Calculated properties

DD-RSH-CAM with spin-orbit coupling gives Ag2BeGeSe4 (I-4, tetragonal) a calculated VBM–CBM gap of 2.02 eV. r2SCAN+rVV10 gives YAsS (Pnma, orthorhombic) a V/N of 20.6 Å^3/atom. r²SCAN predicts that Vac_Se (q = 0) in Cu2MgGeSe4 (I-42m, tetragonal) (under selenium-rich conditions) has a ΔE_f of 2.33 eV. r²SCAN predicts that the (20-1) surface of Ca2MgCu2 (C2/c) has a specific surface energy of 0.78 J m-2. HSE06 gives La2Pd2O7 (Fd-3m, cubic) a calculated smallest direct band-gap energy E_g,dir of 2.58 eV, a bandgap calculated with spin–orbit coupling (SOC) of 2.07 eV, a density of 7.02 g/cc and an E_compound − E_competing phases of 46 meV/atom. r2SCAN+rVV10 predicts that Hf3Te4 (C2/m, monoclinic) has a density of 9.44 g/cc, an E_compound − E_competing phases of 20 meV/atom, an E_coh of 5.17 eV/atom and a DOS at the Fermi level of 0.42 per eV per atom. HSE06 predicts that NaAlSe2 (I-42d, tetragonal) has a calculated smallest direct band-gap energy E_g,dir of 3.68 eV and a bandgap calculated with spin–orbit coupling (SOC) of 3.62 eV. r²SCAN predicts that Zr3AsTe3(20-21) surface (P63/m, hexagonal) has a specific surface energy of 0.75 J m-2. r²SCAN gives BaNiGe (Pnma, orthorhombic) a magnetization M of 0.00 μ_B/atom. HSE06 gives KLaTe2 (R-3m, rhombohedral) a calculated VBM–CBM gap of 2.25 eV. r²SCAN gives SrIrGa3(110) surface (Cmcm, orthorhombic) a molecular H2 adsorption energy (DFT, r2SCAN) of -0.09 eV. r2SCAN+rVV10 predicts that La5Mo2O12 (C2/m, monoclinic) has an E_form of -3.31 eV/atom. When Ga2Te3 (sphalerite, F-43m) is measured, the band gap is 1.35 eV (298 K). HSE06 predicts that Ga2Te3 (Cc) has a calculated VBM–CBM gap of 1.35 eV. r2SCAN+D4 predicts that ScSbSe3 (R3m, rhombohedral) has a density of 5.23 g/cc and an E_compound − E_competing phases of 43 meV/atom. the study of a defect (r2SCAN+rVV10, against HSE06's band edges) predicts that S_i in ordered Bi2Te1.5Se1.5 (R3m, rhombohedral) has a defect formation energy E_f (E_F at midgap, most favorable chemical potentials) of 1.39 eV and a ΔE_f of the interstitial (E_F at mid-gap, μ of the pure element) of 1.11 eV. HSEsol predicts that Cu9Al27As17NSe18 (Pmm2, orthorhombic) has a V/N of 21.4 Å^3/atom.